Computed values

Crystal & System & Functional & Remark & Result \\
\hline
gas-phase reaction POI$_{2}$⁻ → POI + I⁻ & - & ωB97M-V//ωB97X-D3(BJ) & not checked against measurements & dissociation energy at 0 K 1.37 eV \\
the gas-phase dissociation PF4 → PF3 + F & - & B2GP-PLYP-D3(BJ)//ωB97X-D3(BJ) & not checked against measurements & bond dissociation energy at 0 K 2.36 eV \\
polar orthorhombic (Pca21) ZrO2 with Y on 6.25% of the cation sites, Si on 3.12% of the cation sites and compensating vacancies on 1.56% of the O sites & stress-free, one quasi-random Zr29Y2SiO63 cell, lowest unconstrained path found for polarization reversal in 32 formula units & HSE06 on r²SCAN+rVV10 geometries & not checked against measurements; its saddle is one of uniform reversal & switching barrier 38.4 meV per formula unit \\
AlN(0001) with θ(NH$_{2}$) = 0.75 and θ(NH$_{3}$) = 0.25 per top-layer Al atom & butanal adsorbed, cell footprint 1.00 nm² & transition-state theory on HSE06-D3(BJ)//r²SCAN+rVV10 & not checked against measurements; a lower, reacted state exists; the polar slab has an unscreened field & Arrhenius activation energy of molecular desorption (250 °C) 0.36 eV; log10 of the rate constant of molecular desorption in s⁻¹ (150 °C) 12.2; log10 of the rate constant of molecular desorption in s⁻¹ (250 °C) 13.0 \\
SiH2Cl2 adsorbed on Si-terminated NbSi2(10-12) & - & optB88-vdW//rev-vdW-DF2 & the same calculation in rev-vdW-DF2 missed its lab check; some starts fell apart, so it may be short-lived & adsorption energy (negative if bound) -0.79 eV; formation energy (against HCl(g), SiH4(g) and H2(g)) -2.43 eV \\
nitrogen substituting for oxygen in amorphous indium gallium zinc oxide (In:Ga:Zn = 2:3:1) & charge +1, as N bonded to an O, with O bonded to Ga at 1.84 Å, Ga at 2.01 Å, and N bonded to Ga at 1.87 Å, In at 2.10 Å & r2SCAN & a learned potential made the glass & O-N bond length 1.518 Å; highest harmonic wavenumber of the defect's atoms, with the host held 816 cm-1; Bader charge of that O -0.95 e; Bader charge of that N -0.87 e \\
amorphous TiO$_{2}$ with 4.1 OH per 100 Å² of surface & bis(ethylcyclopentadienyl)ruthenium adsorbed on a full inhibitor layer of ethanol (bound by EtOH + OH* → C2H5O* + H2O; 4.1 per nm²), cell footprint 1.46 nm² & optB88-vdW//r²SCAN+rVV10 & not checked against measurements; one patch of a glass that a learned potential made & molecular adsorption energy (negative if bound) -1.00 eV \\
CH3CCH adsorbed on Rh(211) & - & RPBE//rev-vdW-DF2 & the same calculation in rev-vdW-DF2 missed its lab check & adsorption energy (negative if bound) -1.93 eV; formation energy (against CH4(g) and H2(g)) 3.03 eV \\